1. the reaction Ni(Me-amd)2* → Ni(Me-amd)* + Me-amd* on Ni/Si-terminated NiSi(111) precovered with 7.8 Ni per nm², 1.54 nm² cell, Me-amd: N,N'-dimethylacetamidinate: harmonic transition-state theory on rev-vdW-DF2 (remark: this method missed its lab check on clean surfaces' barriers; the surface itself rearranges; the saddle has no imaginary mode on a rigid slab; may be too fast, as any rise to the separated fragments isn't counted) log10 kf(200 °C) in s⁻¹ 6.8, log10 kf(300 °C) in s⁻¹ 7.7, log10 kf(400 °C) in s⁻¹ 8.3
2. HCOOH(a) → COOH(a) + H(a) on the Rh(100) facet: harmonic transition-state theory on optB88-vdW//rev-vdW-DF2 (remark: the same calculation in rev-vdW-DF2 missed its lab check on barriers) log10 kf(200 °C) in s⁻¹ 9.2, log10 kf(300 °C) in s⁻¹ 9.6, log10 kf(400 °C) in s⁻¹ 9.9, log10(k_rev/s⁻¹) at 300 °C, per site at unit coverages 3.8, log10 of the reactive sticking probability at 300 °C -0.2
3. surface reaction cyclo[C(CH2CH3)(SiI2)CHCHCHCH](ads) → EtCp(ads) + SiI2(ads) on CoSi2(110) with mixed Co/Si termination: harmonic transition-state theory on RPBE//rev-vdW-DF2 log10 kf(200 °C) in s⁻¹ 11.0, log10 kf(300 °C) in s⁻¹ 11.7, log10 kf(400 °C) in s⁻¹ 12.2
4. CH3CH2OH* → CH2CH2OH* + H* on Mo(110) precovered with 1.7 C6H6/nm², slab cell with a surface area of 1.75 nm²: harmonic transition-state theory on RPBE//rev-vdW-DF2 (remark: the reactant is unbound in this method, so this means little) log10 kf(200 °C) in s⁻¹ 4.8, log10 kf(300 °C) in s⁻¹ 6.1, log10 kf(400 °C) in s⁻¹ 7.0
5. CH2CH* → CH2* + CH* on Ir(100): harmonic transition-state theory on optB88-vdW//rev-vdW-DF2 (remark: the same calculation in rev-vdW-DF2 missed its lab check on barriers) log10 kf(200 °C) in s⁻¹ 4.2, log10 kf(300 °C) in s⁻¹ 5.7, log10 kf(400 °C) in s⁻¹ 6.8, log10(k_rev/s⁻¹) at 300 °C, per site at unit coverages 1.9
6. formation of Ir(CO)3* and Cl* from IrCl(CO)3* on the Al/Ir-terminated IrAl(110) slab at an initial coverage of 15.6 Ir* per nm², slab cell with a surface area of 1.02 nm²: harmonic transition-state theory on r²SCAN+rVV10//rev-vdW-DF2 (remark: the same calculation in rev-vdW-DF2 missed its lab check on clean surfaces' barriers; it may split as it lands; may be too fast, as any rise to the separated fragments isn't counted) log10 kf(200 °C) in s⁻¹ 11.1, log10 kf(300 °C) in s⁻¹ 11.4, log10 kf(400 °C) in s⁻¹ 11.6
7. the reaction Al(CH3)2Cl2* + Cu* → Al(CH3)Cl2* + Cu(CH3)* on Al/Cu-terminated η2-CuAl(001) (axes b < c < a): harmonic transition-state theory on RPBE//rev-vdW-DF2 (remark: the saddle is only one stage's, and another may be higher; DFT didn't follow the whole path) log10 of the forward reaction rate per site in s⁻¹ at unit coverages and 200 °C 4.3, log10 of the forward reaction rate per site in s⁻¹ at unit coverages and 300 °C 5.6, log10 of the forward reaction rate per site in s⁻¹ at unit coverages and 400 °C 6.6, log10(k_rev/s⁻¹) at 300 °C, per site at unit coverages 1.6
8. reaction RuCp2* → Ru(cyclo[CCHCHCHCH])(Cp)* + H* on Ru(10-15) precovered with 1.8 (Cp) per nm², slab cell with a surface area of 1.69 nm²: harmonic transition-state theory on rev-vdW-DF2 (remark: this method missed its lab check on clean surfaces' barriers; an adsorbate's ring lies on the surface, and has nearly left its metal; may be too fast, as any rise to the separated fragments isn't counted) log10 kf(200 °C) in s⁻¹ 10.4, log10 kf(300 °C) in s⁻¹ 10.9, log10 kf(400 °C) in s⁻¹ 11.3
9. Al(CH3)2Cl(ads) → Al(CH3)2(ads) + Cl(ads) on RuAl(100) (Al termination, Al precoverage 14.9 nm⁻²), slab cell with a surface area of 1.07 nm²: harmonic transition-state theory on optB88-vdW//rev-vdW-DF2 (remark: the same calculation in rev-vdW-DF2 missed its lab check on clean surfaces' barriers; the layer is metastable; may be too fast, as any rise to the separated fragments isn't counted) log10 kf(200 °C) in s⁻¹ 10.8, log10 kf(300 °C) in s⁻¹ 11.3, log10 kf(400 °C) in s⁻¹ 11.6, log10 of the reactive sticking probability at 300 °C 0.0
10. Al(acac)Cl2* → AlCl2* + acac* on the Al-terminated Ni2Al3(10-11) surface, acac: acetylacetonate: harmonic transition-state theory on rev-vdW-DF2 (remark: this method missed its lab check on barriers; DFT didn't follow the whole path) log10 kf(200 °C) in s⁻¹ 0.2, log10 kf(300 °C) in s⁻¹ 2.5, log10 kf(400 °C) in s⁻¹ 4.2, log10(k_rev/s⁻¹) at 300 °C, per site at unit coverages 5.6, log10 of the reactive sticking probability at 300 °C 0.0
11. H transfer to the surface (N(CH3)2* → CH3NCH2* + H*) on the Si-terminated Mo3Si(110) slab with a preadsorbed N layer of 14.8 atoms nm⁻², slab cell with a surface area of 1.35 nm²: harmonic transition-state theory on r²SCAN+rVV10//rev-vdW-DF2 (remark: the same calculation in rev-vdW-DF2 missed its lab check on clean surfaces' barriers; the surface itself rearranges; the layer rearranges into a lower form than its reference; the layer has a lower arrangement that the search missed; counts from the reactant's rearranged layer; may include a further rebuilding of the surface) log10 kf(200 °C) in s⁻¹ 0.6, log10 kf(300 °C) in s⁻¹ 2.7, log10 kf(400 °C) in s⁻¹ 4.2
12. reaction Ti(CH3CH(CH3)O)4* + H* → Ti(CH3CH(CH3)O)3* + CH3CH(CH3)OH* on Si/Ti-terminated C54-TiSi2(131) (axes a < b < c): harmonic transition-state theory on r²SCAN+rVV10//rev-vdW-DF2 (remark: the same calculation in rev-vdW-DF2 missed its lab check on barriers; the saddle is only one stage's, and another may be higher; DFT didn't follow the whole path) log10 of the forward reaction rate per site in s⁻¹ at unit coverages and 200 °C -2.5, log10 of the forward reaction rate per site in s⁻¹ at unit coverages and 300 °C 0.3, log10 of the forward reaction rate per site in s⁻¹ at unit coverages and 400 °C 2.2, log10(k_rev/s⁻¹) at 300 °C, per site at unit coverages -6.8